First-principles data

We ran DFT-r2SCAN on the (001) surface of Au2ScSi (#63) (film 10.4 angstroms in thickness) and found that its surface energy is 1.50 J/m2.